Q: What does r2SCAN give for the complex formed by a lithium dopant on a zinc site and the zinc vacancy in ZnSe (charge -1, Cs symmetry, local vibrational mode: the 2nd highest of 2)?
A: The fractional contribution of the defect's lithium atom to the kinetic energy of the mode is 0.93, the mode KE fraction on one Se (2.51 Å from defect Li) is 0.03 and the angular deviation from ⟨100⟩ of the motion of the lithium atom in the defect is 24 degrees.

Task: estimate the HSE06 on r2SCAN geometries result for an O atom (bonded to 2 In and 2 Zn; 3.16 Å from the defect) at interstitial H (charge +1; as a hydroxyl; nearest metals Zn at 2.5 Å, In at 2.5 Å, In at 2.8 Å, In at 2.9 Å and Ga at 2.9 Å) in amorphous In-Ga-Zn oxide (In:Ga:Zn = 3:1:2) (remark: such values missed their lab check; a learned potential made the glass).
Answer: ¹⁷O quadrupole coupling constant (C_Q) -3.11 MHz